r²SCAN run on nickel monosilicide (Pmmn, orthorhombic), substitutional germanium impurity at the silicon site (Ge_Si), 1 in every 16 substituted finished: average DOS within approximately ±0.4 eV of the Fermi level = 0.270 states/eV per atom
RPBE run on SnSi2CGe2 (P1, triclinic), substitutional bismuth impurity at the tin site (Bi_Sn) (next to 2 C and 2 Ge), 1 in every 6 substituted finished: average DOS within approximately ±0.4 eV of the Fermi level = 0.144 states/eV per atom
GGA-PBEsol run on Fe7Co (Im-3m, cubic), substitutional gold impurity at the cobalt site (Au_Co), 1 in every 4 substituted finished: average DOS within approximately ±0.4 eV of the Fermi level = 0.814 states/eV per atom, spin polarization ratio near the Fermi energy = -0.55 %, cell spin magnetic moment = 73.65 μB, highest spin moment of any atom = 2.537 μB
DFT-LDA run on TiTaNb2N4 (P3m1, trigonal), substitutional bismuth impurity at the tantalum site (Bi_Ta), 1 in every 4 substituted finished: average DOS within approximately ±0.4 eV of the Fermi level = 0.330 states/eV per atom
TPSS run on Sn2GeSi (R3m) finished: average DOS within approximately ±0.4 eV of the Fermi level = 0.183 states/eV per atom
PW91 run on CaNi2Si (P63/mmc) finished: average DOS within approximately ±0.4 eV of the Fermi level = 0.544 states/eV per atom
GGA-PBE run on PtIn2 (Fm-3m), Mg substituting for In, 12.5% Mg (remark: doubtful: the k-mesh, or the interpolation on it, may be too coarse) finished: average DOS within approximately ±0.4 eV of the Fermi level = 0.354 states/eV per atom
GFN1-xTB (tight binding) run on CSi2 (P-3m1, trigonal) (remark: doubtful: it relaxed to a cell whose proportions differ from the given one's by over 8%) finished: average DOS within approximately ±0.4 eV of the Fermi level = 0.163 states/eV per atom
DFT-LDA run on Si2CGe (R3m, rhombohedral), neutral vacancy on the carbon sublattice (V_C), cell size N_atoms = 28 (remark: doubtful) finished: average DOS within approximately ±0.4 eV of the Fermi level = 0.197 states/eV per atom
GGA-PBEsol run on VNbO4 (P2_1, monoclinic), neutral vacancy on the niobium sublattice (v_Nb), cell size N_atoms = 36 finished: average DOS within approximately ±0.4 eV of the Fermi level = 0.331 states/eV per atom, spin polarization ratio near the Fermi energy = 82.70 %, cell spin magnetic moment = 7 μB, highest spin moment of any atom = 1.162 μB
r²SCAN run on WCrSi4 (C2/m, monoclinic), neutral vacancy on the chromium sublattice (V_Cr), cell size N_atoms = 36 (remark: doubtful: the average over energy may be far from the value at the Fermi level itself, and can even change the other way) finished: average DOS within approximately ±0.4 eV of the Fermi level = 0.126 states/eV per atom
PBE+D3(BJ) run on TaNbSe2Te2 (P-6m2, hexagonal), substitutional indium impurity at the niobium site (In_Nb), In doping level: 25% finished: average DOS within approximately ±0.4 eV of the Fermi level = 0.693 states/eV per atom
GGA-PBE run on Ti2CSn MAX phase finished: average DOS within approximately ±0.4 eV of the Fermi level = 0.478 states/eV per atom
r²SCAN run on ScTaB4 (Pmmm, orthorhombic) finished: average DOS within approximately ±0.4 eV of the Fermi level = 0.111 states/eV per atom
r2SCAN+rVV10 run on HfTiCO (R3m, rhombohedral), substitutional tin impurity at the titanium site (Sn_Ti), 1 in every 7 substituted finished: average DOS within approximately ±0.4 eV of the Fermi level = 0.312 states/eV per atom
AM05 run on Ca6Cu3Al20Sn (Cmm2, orthorhombic) finished: average DOS within approximately ±0.4 eV of the Fermi level = 0.280 states/eV per atom
DFT-LDA run on HfTiVN3 (P3m1, trigonal), neutral vacancy on the vanadium sublattice (v_V), cell size N_atoms = 24 finished: average DOS within approximately ±0.4 eV of the Fermi level = 0.417 states/eV per atom
PBE+D3(BJ) run on TaWS4 (P-6m2, hexagonal), substitutional vanadium impurity at the tantalum site, 1 in every 4 substituted finished: average DOS within approximately ±0.4 eV of the Fermi level = 0.316 states/eV per atom, spin polarization ratio near the Fermi energy = -6.87 %, cell spin magnetic moment = 1.486 μB, highest spin moment of any atom = 0.828 μB
DFT-LDA run on K2Ba3Sr2Ca (R3m, rhombohedral) finished: average DOS within approximately ±0.4 eV of the Fermi level = 1.414 states/eV per atom
GGA-PBEsol run on Nb2W2Mo (Cm, monoclinic), substitutional zirconium impurity at the niobium site (Zr_Nb) (8-fold site), Zr doping level: 10% finished: average DOS within approximately ±0.4 eV of the Fermi level = 0.568 states/eV per atom
r²SCAN run on lanthanum chromium triantimonide (Pbcm, orthorhombic), substitutional vanadium impurity at the chromium site, V doping level: 12.5% finished: average DOS within approximately ±0.4 eV of the Fermi level = 0.458 states/eV per atom, spin polarization ratio near the Fermi energy = 16.65 %, cell spin magnetic moment = 20.5 μB, highest spin moment of any atom = 3.100 μB
GGA-PBE run on IrPtCu2Al8 (P422, tetragonal) finished: average DOS within approximately ±0.4 eV of the Fermi level = 0.393 states/eV per atom, formation energy referenced to the I422 phases of PtCuAl4 and IrCuAl4 = -0.364 meV atom⁻¹
r²SCAN run on PdNi3Ge2Si2 (Pm, monoclinic), substitutional bismuth impurity at the germanium site (Bi_Ge) (next to 2 Ge, 4 Ni and 2 Pd), Bi doping level: 12.5% finished: average DOS within approximately ±0.4 eV of the Fermi level = 0.313 states/eV per atom
optB88-vdW run on hexagonal Laves phase NbCr2 finished: average DOS within approximately ±0.4 eV of the Fermi level = 1.114 states/eV per atom
r2SCAN+D3(BJ) run on NbWSe4 (P-6m2, hexagonal), substitutional arsenic impurity at the selenium site (As_Se) (next to 3 W), 1 in every 16 substituted finished: average DOS within approximately ±0.4 eV of the Fermi level = 0.507 states/eV per atom
DFT-LDA run on ZrCo2 (Fd-3m, cubic) finished: average DOS within approximately ±0.4 eV of the Fermi level = 1.183 states/eV per atom
DFT-LDA run on NiAl2 (P-3m1) finished: average DOS within approximately ±0.4 eV of the Fermi level = 0.442 states/eV per atom
r2SCAN+SOC run on ZrTiSi4 (Amm2), neutral Si vacancy (site 3 of 4), 30-atom cell finished: average DOS within approximately ±0.4 eV of the Fermi level = 0.283 states/eV per atom
PW91 run on Ag2ZnSnO4 (P-3m1, trigonal), substitutional magnesium impurity at the silver site (Mg_Ag), Mg doping level: 12.5% (remark: doubtful: the average over energy may be far from the value at the Fermi level itself, and can even change the other way) finished: average DOS within approximately ±0.4 eV of the Fermi level = 0.402 states/eV per atom
GGA-PBEsol run on Fe (Fm-3m), Ni substituting for Fe, 1 in 27 (remark: doubtful) finished: average DOS within approximately ±0.4 eV of the Fermi level = 1.616 states/eV per atom
GGA-PBEsol run on WReO6 (P4/mmm) (remark: doubtful) finished: average DOS within approximately ±0.4 eV of the Fermi level = 0.170 states/eV per atom
GGA-PBEsol run on RuIrSi4 (P4/mmm, tetragonal), substitutional gold impurity at the ruthenium site (Au_Ru), 1 in every 4 substituted finished: average DOS within approximately ±0.4 eV of the Fermi level = 0.425 states/eV per atom